First-principles data

r2SCAN+SOC gives electrons in BaMg4Ge3 (P4/mmm) (remark: The undoped crystal's own electrons and holes change the coefficient by 10 μV/K or more up to 10²⁰ per cm³ at 300 K, up to 10²⁰ at 600 K and up to 10²⁰ at 900 K, and the second set's often at heavier doping and lower temperature too. Those values, of which some even have their sign reversed, hang on the overlap, and on giving electrons and holes the same relaxation time. r2SCAN can close a real gap. HSE06 gives these bands no gap) a Seebeck coefficient at 900 K (doping 1e+20 per cm³) of 8 μV/K. HSE06+SOC predicts that holes in Ba2LuBiO6 (R-3) has a Seebeck coefficient at 900 K (doping 1e+18 per cm³) of 844 μV/K, a Seebeck coefficient at 900 K (doping 1e+19 per cm³) of 646 μV/K, a Seebeck coefficient at 900 K (doping 1e+20 per cm³) of 448 μV/K and a Seebeck coefficient at 900 K (doping 1e+21 per cm³) of 252 μV/K. HSE06+SOC predicts that electrons in the conduction band of AgBSe₂ (I4̄2d) has a Seebeck coefficient at 900 K (doping 1e+18 per cm³) of -547 μV/K, a Seebeck coefficient at 900 K (doping 1e+19 per cm³) of -352 μV/K, a Seebeck coefficient at 900 K (doping 1e+20 per cm³) of -181 μV/K and a Seebeck coefficient at 900 K (doping 1e+21 per cm³) of -109 μV/K. r2SCAN+SOC predicts that p-type conduction in Ba₃GeO (Pnma) (remark: The undoped crystal's own electrons and holes change the coefficient by 10 μV/K or more up to 10¹⁹ per cm³ at 600 K and up to 10²⁰ at 900 K, and the second set's often at heavier doping and lower temperature too. Those values hang on the gap, and on giving electrons and holes the same relaxation time. r2SCAN usually makes a gap too narrow) has a Seebeck coefficient at 900 K (doping 1e+18 per cm³) of 17 μV/K. HSE06+SOC gives p-type conduction in beta-gallium(II) sulfide a Seebeck coefficient at 900 K (doping 1e+21 per cm³) of 82 μV/K. HSE06+SOC predicts that p-type conduction in RbBiF₆ (rubidium hexafluorobismuthate) (R3̄) (remark: The holes are so heavy that they may hop rather than move in bands, which the calculation assumes) has a Seebeck coefficient at 900 K (doping 1e+18 per cm³) of 954 μV/K, a Seebeck coefficient at 900 K (doping 1e+19 per cm³) of 756 μV/K, a Seebeck coefficient at 900 K (doping 1e+20 per cm³) of 557 μV/K and a Seebeck coefficient at 900 K (doping 1e+21 per cm³) of 359 μV/K. HSE06+SOC predicts that p-type conduction in Hg₅Te₄Se (R3m) has a Seebeck coefficient at 900 K (doping 1e+19 per cm³) of -2 μV/K. HSE06+SOC predicts that electrons in Cs2MgFe(CN)6 (Fm-3m) has a Seebeck coefficient at 900 K (doping 1e+18 per cm³) of -803 μV/K, a Seebeck coefficient at 900 K (doping 1e+19 per cm³) of -604 μV/K, a Seebeck coefficient at 900 K (doping 1e+20 per cm³) of -407 μV/K and a Seebeck coefficient at 900 K (doping 1e+21 per cm³) of -217 μV/K. HSE06+SOC predicts that electrons in Ga2TeS2 (I41md) has a Seebeck coefficient at 900 K (doping 1e+18 per cm³) of -675 μV/K, a Seebeck coefficient at 900 K (doping 1e+19 per cm³) of -477 μV/K, a Seebeck coefficient at 900 K (doping 1e+20 per cm³) of -284 μV/K and a Seebeck coefficient at 900 K (doping 1e+21 per cm³) of -112 μV/K. HSE06+SOC predicts that electrons in the conduction band of Ge₂TeSe (R3̄m) has a Seebeck coefficient at 900 K (doping 1e+18 per cm³) of -4 μV/K, a Seebeck coefficient at 900 K (doping 1e+19 per cm³) of -429 μV/K, a Seebeck coefficient at 900 K (doping 1e+20 per cm³) of -355 μV/K and a Seebeck coefficient at 900 K (doping 1e+21 per cm³) of -195 μV/K. HSE06+SOC predicts that holes in InS (P-6m2) has a Seebeck coefficient at 900 K (doping 1e+21 per cm³) of 68 μV/K. HSE06+SOC gives electrons in the conduction band of SrLa₂F₈ (Cm) a Seebeck coefficient at 900 K (doping 1e+18 per cm³) of -617 μV/K, a Seebeck coefficient at 900 K (doping 1e+19 per cm³) of -419 μV/K, a Seebeck coefficient at 900 K (doping 1e+20 per cm³) of -228 μV/K and a Seebeck coefficient at 900 K (doping 1e+21 per cm³) of -75 μV/K.